Calculated properties

| Crystal | System | Theory | Remark | O 1s XPS binding energy shift (initial-state approximation) referenced to the mean of all O sites in the defect-free film [eV] | Defect-induced initial-state shift in the O 1s binding energy of the same atom [eV] |
|---|---|---|---|---|---|
| a-InGaZnO4 (low density, 4.75 g/cc) | O atom (bonded to 2 Ga and 1 Zn; 3.23 Å from the defect) at interstitial H (charge +1; as a hydroxyl; nearest metals Zn at 2.6 Å, In at 2.6 Å, In at 2.7 Å, Ga at 3.3 Å and Ga at 3.6 Å) | DFT-r2SCAN | not checked against measurements; a learned potential made the glass; includes a lasting rearrangement of the glass; without the cell's charged background, about 0.2 eV higher per unit of positive charge; with the core hole its sign may differ | -0.22 | 0.17 |